We ran LDA on anatase TiO2 with 1 Pb for Ti and 1 O vacancy in 16 formula units (lowest arrangement found, stress-free, space group Pm, the ideal anatase cell's axes a ≤ b) (remark: the same calculation in PBEsol on the r2SCAN+rVV10 structure missed its lab check) and found that its aa component of the electronic dielectric tensor is 6.67, its b-axis optical permittivity is 6.82 and its ε^∞_cc is 6.24.
When the gas-phase reaction Al(N(CH3)2)2(iPr-amd) → AlH(N(CH3)2)(iPr-amd) + CH3NCH2 (iPr-amd: N,N'-diisopropylacetamidinate) is calculated with ωB97M(2)//PBE0-D3(BJ) (remark: not checked against measurements), the reaction enthalpy Δ_rH at T = 298 K is 164.6 kJ mol⁻¹.
We ran transition-state theory on optB88-vdW//r2SCAN+rVV10 on the reaction BuSH → SH* + C4H9* (BuSH = butanethiol) on (0001) surface of cobalt with all fcc hollow sites occupied by hydrogen atoms (lateral cell area 0.84 nm², under 10 Pa of gas) (remark: r2SCAN+rVV10 missed its lab check on sticking probabilities; the product can fall back, so it assumes a further step that takes 1 s; with estimated vibrations) and found that its log10 of the net rate per site in s⁻¹ at 150 °C, for this reaction in the absence of competing ones is -26.4, its log10 of the net rate per site in s⁻¹ at 250 °C, for this reaction in the absence of competing ones is -24.0, its log10 of the net rate per site in s⁻¹ at 350 °C, for this reaction in the absence of competing ones is -22.4 and its log10 of the net rate per site in s⁻¹ at 450 °C, for this reaction in the absence of competing ones is -21.2.
We ran CCSD(T)//ωB97X-D3(BJ) on the electron-induced heterolytic dissociation FeI(CO)2 → FeI(CO)⁻ + CO⁺ in the gas phase (remark: not checked against measurements) and found that its thermodynamic energy threshold E_thr at 0 K is 13.02 eV.
We ran DD-PBE0 on HSE06 geometries on the C_O–H_i center in corundum (Al2O3) (charge state 0, total spin 1/2, approximate point group C1) and found that its total spin population on the Al atoms is 0.10 electrons, its total spin population on the C atoms is 0.66 electrons, its total spin population on the H atoms is 0.07 electrons and its total spin population on the O atoms is 0.17 electrons.
When an O atom (neighbours Ga at 1.97 Å (which has 3 O), Zn at 2.01 Å (4 O), In at 2.15 Å (4 O), In at 2.32 Å (6 O); 2.5 Å from the defect) at an O vacancy (charge 0; the missing O was bonded to 1 In, 1 Ga and 1 Zn; nearest metals Ga at 1.5 Å, Zn at 1.6 Å, In at 2.2 Å, Zn at 3.3 Å and Zn at 3.4 Å) in amorphous 2:1:2 indium-gallium-zinc oxide is calculated with LAK with a full core hole on r2SCAN geometries (remark: such values missed their lab check; a learned potential made the glass), the defect-induced shift of the same atom's O K-edge onset is -1.32 eV and the O K-edge XAS centroid shift vs. the same atom in the defect-free structure is -0.12 eV.
When a Zn atom (neighbours O at 1.94, 1.96 and 1.98 Å; H at 1.79 Å; nearest metal Zn at 2.81 Å; 1.79 Å from the defect) at interstitial H (charge 0; as H on metal; nearest metals Zn at 1.8 Å, Zn at 1.8 Å, Ga at 3.1 Å, In at 3.1 Å and Zn at 3.2 Å) in amorphous 1:1:4 indium-gallium-zinc oxide is calculated with r2SCAN (remark: a learned potential made the glass; the structure isn't a minimum in HSE06; this form is never the stable one in HSE06), the l = 0 component of the spin population in the atom's PAW augmentation sphere is -0.007 electrons, the p component of the local spin magnetization in the PAW sphere is 0.008 electrons and the d contribution to the atomic spin moment inside the PAW sphere is 0.041 electrons.
When BuNH2 adsorbed on bare α-MoO3(010) (associative (non-dissociative) adsorption at 0.77 nm⁻²) is calculated with r2SCAN+rVV10, the Bader net charge on the adsorbed molecule or its fragments is 0.25 e and the change in vacuum level on adsorption is -1.01 eV.
When an interface-adjacent O vacancy in the SiO2/4H-SiC(11-20) heterostructure (z = 2.0 Å into a-SiO2 (z = 0 at interface 1), bonding neighbors: 2 Si) is calculated with HSE06 (remark: one site in one model), the total spin magnetization in charge state +1 is 1 μ_B, the minimum Si–Si distance across the vacancy (q = +1) is 2.57 Å and the largest Hirshfeld atomic magnetic moment, on Si, in charge state +1 is 0.28 μ_B.
We ran ωB97M-V//ωB97X-D3(BJ) on the gas-phase DEA reaction GeH3I + e⁻ → GeH3⁻ + I (remark: not checked against measurements) and found that its thermodynamic energy threshold E_thr at 0 K is 1.11 eV.
We ran PBE0-D3(BJ)/SMD//B3LYP-D4 on the Si-Ge bond-breaking step in wet etching of SiGe (modeled by the SiH3-GeH3 cluster) by liquid water (microsolvated by 3 additional waters, in pure water, associative channel, not the lowest located) (remark: this method missed its lab check; rough, as a constrained structure stands in for a saddle; ωB97M-V's barriers for Ge and SiGe are far above those from measured etch rates) and found that its activation free energy at 25 °C (largest rise from the reactants or any earlier minimum) is 123.9 kJ mol⁻¹.
When interstitial O in cubic Y2O3 [Ia-3] (charge -1, spin 1/2, about C1 symmetry, nucleus: Y with 7 O at 2.25 to 2.46 Å, 2.46 Å from the atom with the most spin) is calculated with r2SCAN on HSE06 geometries (remark: this charge is never the stable one; the isotropic part lacks core polarization), the isotropic HFCC of ⁸⁹Y is 0.41 MHz and the A_dip(⁸⁹Y) (A∥ = A_iso + 2A_dip) is -1.57 MHz.
We ran PBE0-D3(BJ)//ωB97X-D3(BJ) on the gas-phase dissociative electron attachment e⁻ + SnMe3 → SnMe2 + CH3⁻ (remark: not checked against measurements) and found that its thermodynamic energy threshold E_thr at 0 K is 1.76 eV.
We ran PBE0-D3(BJ)//ωB97X-D3(BJ) on the gas-phase dissociation InBr3(OMe2) → InBr3 + Me2O (remark: not checked against measurements) and found that its BDE(0 K) is 0.89 eV.
When interstitial H at the coincidence interface of CoAl(110) with Si-terminated 3C-SiC(111) (one solute atom per 0.90 nm², matched at 8:11 surface cells, rotated by 12.4°, SiC strained by 3.1% and -3.3%) is calculated with r2SCAN (remark: this method missed its lab check; an idealized interface, with no sites tried inside the SiC; the host has moments that may be an artifact; may not be fully relaxed; the interface was relaxed in a higher electronic state), the Rice-Wang embrittlement energy per solute atom, signed negative for embrittlers and positive for cohesion enhancers, solute ending up on the CoAl fracture surface is -0.53 eV and the areal change in work of separation caused by the solute (negative if embrittling), solute on the CoAl fracture surface is -0.09 J m-2.
When gaseous ZrCpH2 (name: (cyclopentadienyl)dihydridozirconium) is calculated with ωB97M-V//ωB97X-D3(BJ), the Zr 4d character of the orbital vacated on vertical ionization is 75 %, the Zr 5s character of the orbital vacated on vertical ionization is 15 %, the C 2p character of the orbital vacated on vertical ionization is 5 % and the r_rms of the orbital vacated on vertical ionisation is 1.6 Å.
We ran PBEsol + Landauer transport on the Σ57 (445)[1-10] symmetric tilt grain boundary in fcc Al (remark: the same calculation in r2SCAN missed its lab check) and found that its specific resistance (resistance × area) is 0.263 fΩ m², its mean electron reflectivity is 27.9 % and its area-normalized Landauer conductance is 1.062 ×10¹⁵ S/m².
When Hf(OiPr)4 adsorbed on amorphous SiO2 with 4.1 OH per nm² (coverage 0.34 per nm², reacted: split into HfC9H21O3 (on O) and C3H7O (on Si), 1 Hf-O bond opened) is calculated with RPBE-D3//r2SCAN+rVV10 (remark: the same calculation in r2SCAN+rVV10 missed its lab check; one small patch, and a learned potential made the glass; counts from the monomer, though the vapour can be largely dimers; the surface is metastable, as it has a lower form; other products may be lower), the reactive adsorption energy E_ads vs. gas-phase adsorbate (more negative = stronger binding) is -1.45 eV.
When an adlayer of cod on Al/Ir-terminated IrAl(110) (1.79 nm² cell, cod: 1,5-cyclooctadiene) is calculated with rev-vdW-DF2 (remark: a forced packing, past saturation), the work function at a coverage of 3.9 per nm² is 3.73 eV, the average net Bader charge on each adsorbate at 3.9 nm^-2 is -0.28 e, the work function at a coverage of 4.5 per nm² is 3.33 eV and the average net Bader charge on each adsorbate at 4.5 nm^-2 is -0.30 e.
When an H atom (of a hydroxyl; nearest O at 1.000 and 1.61 Å; its O has Ga at 1.96 Å (which has 5 O), Zn at 2.07 Å (5 O), In at 2.55 Å (5 O)) at interstitial H (charge -1; as a hydroxyl; nearest metals Ga at 2.6 Å, Zn at 2.6 Å, Zn at 2.8 Å, In at 2.9 Å and In at 3.1 Å) in amorphous InGaZnO4 (a-InGaZnO4) is calculated with HSE06 on r2SCAN geometries (remark: such values missed their lab check, which had only other elements; a learned potential made the glass; metals trap two of the electrons, and in HSE06 such forms are almost never as stable as charge +1), the ²H quadrupole coupling constant C_Q is 0.189 MHz and the quadrupole asymmetry parameter η is 0.02.
We ran r2SCAN+rVV10 on the reaction [C5H14NSi]* + HfCp(OMe)3 → OMe* + [C5H14NSi]Hf(C5H5)(OMe)2* (HfCp(OMe)3 = (cyclopentadienyl)trimethoxohafnium) at a full inhibitor layer of (dimethylamino)trimethylsilane (bound by SiMe3(NMe2) → SiC5H14N* + ½ H2; 1.9 per nm²) on clean Ru(0001) surface (1.57 nm² supercell) (remark: an unconfirmed saddle) and found that its reacting Hf···N separation at the transition state is 2.34 Å, its reacting Hf···O separation at the transition state is 2.88 Å and its reacting O···Ru separation at the transition state is 2.23 Å.
We ran rev-vdW-DF2 with HSE06 band edges on a S_O center in cubic Sc2O3 (Δμ_i = 0 for all elements, relative to the elemental phases) (remark: not checked against measurements) and found that its defect formation energy with E_F halfway between the VBM and CBM is 4.66 eV and its equilibrium charge state for a mid-gap Fermi level is 0.00 e.
We ran rev-vdW-DF2 on Al(CH3)2 adsorbed on Mo(321) (remark: this method missed its lab check) and found that its energy of formation from Al(s), CH4(g) and H2(g) is -0.84 eV.
When the reaction Si-N + NH3 → Si-NH2 + H-N of one molecule with one Si-N bond in amorphous Si4O5N2 (at one 1.71 Å bond picked as typical, with the attacked Si bonded to 1 O and 3 N, and the leaving N to 3 Si at angles of 113° and 119° to the bond, at the transition state) is calculated with r2SCAN+rVV10 (remark: a learned potential made the glass; the attacked bond doesn't fully break), the attacked-Si Bader charge is 3.14 e, the Bader charge q(N) of the leaving atom is -2.16 e, the Bader charge of the molecule-derived N is -1.51 e and the QTAIM charge of the transferred H atom is 0.51 e.